First-principles data

According to r²SCAN+rVV10, single H atom on free-standing 1H-MoS$_2$ (monolayer), O_S substitutional defect on the upper face (deposited from below, where it comes to rest) has a height above the sheet's mid-plane of -2.73 Å, a Bader charge of H of 0.00 e, a magnetic moment in the PAW sphere of H of 0.05 μB, a shortest distance from the guest H to the sheet's S of 1.38 Å, a largest displacement of an atom of the sheet of 0.23 Å and a net spin moment of 1 μB.
According to r²SCAN+rVV10, Zr single atom on a free-standing 1H-WS$_2$ monolayer with a single O-for-S substitution in the top S layer (as adsorbed, incident from above) (remark: this method missed its lab check) has a height above the sheet's mid-plane of 2.36 Å.
At the r²SCAN+rVV10 level, one Pd atom on free-standing monolayer 1H-MoS2 with one S vacancy in the upper face, at 6% biaxial tension (at the transition state for passing through) shows a height above the sheet's mid-plane of 0.55 Å, a Bader charge of Pd of -0.01 e, a Hirshfeld moment of Pd of 0.01 μB, a net spin moment of 0.0 μB, a shortest Pd-S distance of 2.25 Å and a shortest Pd-Mo distance of 2.60 Å.